| compound | symmetry | case | theory | remark | result |
|---|---|---|---|---|---|
| (10-11) hexagonal close-packed Cd surface | - | thickness t = 11.9 Å | LDA | doubtful: the cells may differ in a second way, such as a distortion that only some of them made, so their differences needn't come from the stated change | density of states within about 0.2 eV of the Fermi level 0.358 states/eV per atom |
| TaMoS4 | Cm | - | PBE+D3(BJ) | - | density of states within about 0.2 eV of the Fermi level 0.452 states/eV per atom |
| (010) orthorhombic Mo2C surface | - | thickness t = 6.0 Å | GGA-PBEsol | - | density of states within about 0.2 eV of the Fermi level 0.785 states/eV per atom |
| L11 PtCu | R-3m | (11-20) surface, 9.5 Å film | GGA-PBEsol | - | density of states within about 0.2 eV of the Fermi level 0.587 states/eV per atom |
| (110) TiNbRuAl2 surface | I4mm | thickness t = 4.3 Å | GGA-PBEsol | - | density of states within about 0.2 eV of the Fermi level 0.599 states/eV per atom |
| hcp Fe | P6_3/mmc | - | GGA-PBE | - | density of states within about 0.2 eV of the Fermi level 1.283 states/eV per atom; mean Fermi velocity 3.573 10⁵ m/s |
| W2GeSi3 | Amm2 | - | r²SCAN | doubtful | density of states within about 0.2 eV of the Fermi level 0.082 states/eV per atom |
| WO2 | - | (110)-oriented film, slab thickness of about 10 Å | LDA | - | density of states within about 0.2 eV of the Fermi level 0.341 states/eV per atom |
| (100) NiAgIn4 surface | I422 | thickness t = 13.6 Å | GGA-PBE | - | density of states within about 0.2 eV of the Fermi level 0.485 states/eV per atom |
| (001) fcc La surface | Fm-3m | thickness t = 5.1 Å | GGA-PBE | - | density of states within about 0.2 eV of the Fermi level 2.537 states/eV per atom |
| (110) fcc Cu surface | - | thickness t = 3.8 Å | GGA-PBE | doubtful | density of states within about 0.2 eV of the Fermi level 0.345 states/eV per atom |
| Ca2SnGe | Amm2 | - | LDA | - | density of states within about 0.2 eV of the Fermi level 0.498 states/eV per atom; mean Fermi velocity 3.931 10⁵ m/s |